Simulation summary

Formula & Symmetry & Functional & Result \\
\hline
AgMn3(BO3)4 & R32 & r2SCAN+U & E_form -2.1 eV/atom \\
La₂InBi₄ & P4̄m2 & r2SCAN+rVV10 & imaginary dielectric function ε2 (interband only) at 3 eV 17; imaginary dielectric function ε2 (interband only) at 5 eV 7.3 \\
Tl₂SrGeI₆ & R3 & r2SCAN+rVV10 & mean net atomic charge of Tl from Bader analysis 0.62 e; mean net atomic charge of Sr from Bader analysis 1.53 e; mean net atomic charge of Ge from Bader analysis 0.82 e; mean net atomic charge of I from Bader analysis -0.60 e \\
PuSe₂I₂ & P1̄ & r2SCAN+rVV10 & E_form -1.1 eV/atom \\